First-principles data

formula  space group  method  shear modulus G [GPa]  Young's modulus of elasticity [GPa]  experiment
CuInTe2  I-42d  r²SCAN+rVV10  22  57  Young's modulus 64 GPa (chalcopyrite, ultrasound)
Sc3SbO  Pm-3m  r²SCAN+rVV10  12  35  -
N5Sc4Ti  I4/mmm  r²SCAN  178  422  -
FTeY  Cmcm  r²SCAN  25  65  -
CaO4Ti2  Cmcm  r²SCAN  98  252  -
Ag2BeSiS4  Pc  r²SCAN  25  67  -
AgAl7W12O48  P1  r²SCAN  36  79  -
Chevrel-phase Mo6Se8Tl  -  r²SCAN  19  50  -
In3GaO6  R-3  r²SCAN+rVV10  72  190  -
Ge3LaV  P6_3/mmc  r²SCAN  68  162  -
Ba3Cr4O32P8Sb  P1  r²SCAN+U  43  107  -
FeMnZr  Amm2  GGA-PBEsol  66  177  -
Ba8F32Ni7Zn  P1  r²SCAN+U  30  78  -
Hf2Ni3Si  P6_3/mmc  r²SCAN  100  255  -
Co5GaMn6  Cm  r²SCAN  103  254  -
Ag3Se8Sn4  C2/m  r²SCAN  23  61  -
LaPt5  P6/mmm  r²SCAN  77  205  -
BrCrS4Sb2  C2/m  r²SCAN  19  46  -
Y3PtAg2  P4/mmm  r²SCAN  31  83  -
Co8Rh15S32V  R-3m  r²SCAN  47  123  -
Zr6ZnO  P-1  r²SCAN  52  135  -
N2Ti4Zn  Cmcm  r²SCAN  124  307  -
L-antimony(III) oxyfluoride  -  r²SCAN+rVV10  22  54  -
NdPd3S4  Pm-3n  r²SCAN  35  94  -
AlCdSbTe  R3m  r²SCAN+rVV10  22  58  -
FeZn  P4/mmm  r²SCAN  56  147  -
SiTaZr  Pnma  GGA-PBEsol  96  242  -
Mo4Nb5Ta2  C2/m  r²SCAN  59  162  -
Pt8V  I4/mmm  r²SCAN  89  239  -
BiCsHgTe3  Cmcm  r²SCAN+rVV10  14  35  -
CeI2Te2  C2/m  r²SCAN+rVV10  7  16  -
Nb3V  Cmcm  r²SCAN  43  117  -